| Crystal | Space group | Case | Theory | Result | expt. |
|---|---|---|---|---|---|
| tetragonal AlGaS4Sr | P4/nbm | - | DFT-r2SCAN | lowest optical phonon at the zone centre (negative if imaginary) 58.72 cm⁻¹ | - |
| rhombohedral CsGaS2 | R-3m | - | DFT-PBEsol | lowest optical phonon at the zone centre (negative if imaginary) 57.30 cm⁻¹; mean electronic relative permittivity 6.729; long-wavelength refractive index (mean over directions) 2.594; birefringence (extraordinary less ordinary index) -0.143 | - |
| triclinic As2Cd3O8 | P-1 | - | DFT-PBEsol | energy of formation -1.27 eV per atom | As2Cd3O8 (phase not stated): formation enthalpy -1934.3 kJ/mol (298.15 K) |
| tetragonal Br4Cu2Zn | I-42m | - | vdW-DF-cx | elastic constant C13 22.41 GPa; elastic constant C33 31.58 GPa; elastic constant C44 11.61 GPa; Poisson's ratio (Hill average) 0.350; longitudinal speed of sound in a polycrystal 2.754 km/s; transverse speed of sound in a polycrystal 1.323 km/s | - |
| Ruddlesden-Popper Ba2O4Zr | - | - | vdW-DF | calculated smallest direct gap 3.244 eV | - |
| cubic Li7Ni | Fm-3m | constrained to the NiAg7 lattice | DFT (LDA) | density of states within about 0.2 eV of the Fermi level 0.433 states/eV per atom; largest spin moment on one atom 0.000 μB | - |
| monoclinic In4SSe5 | Cm | uniaxial strain ∥ [010]: +2.4% | r2SCANh | calculated band gap 1.24 eV | - |
| orthorhombic In6NP5 | C222 | - | DFT-r2SCAN | lowest optical phonon at the zone centre (negative if imaginary) 61.86 cm⁻¹; mean lattice thermal conductivity at 300 K 31.94 W/(m K); mean lattice thermal conductivity at 300 K with a single isotope of each element 32.10 W/(m K) | - |